Task: estimate the HSE result for the (100) face of dittmarite-type KH2MnPO5 (8.5 Å film) (remark: not the ground state).
Answer: electron affinity χ 1.9 eV

Q: What does r²SCAN give for Be2Cd2STe3 (Pmm2)?
A: The hole conductivity effective mass (directional harmonic mean) is 0.320 mₑ.

Q: What does rev-vdW-DF2 give for Sc3Se2S2 (C2/m)?
A: The near-Fermi-level density of states (DOS, window half-width ≈ 0.2 eV) is 0.308 states/eV per atom.

Task: estimate the GGA-PBEsol result for TaV5Si2 (P-4m2).
Answer: vL (polycrystal) 6.142 km s⁻¹, polycrystalline transverse sound velocity 2.869 km s⁻¹ and Debye temperature from elastic wave velocities 406.5 K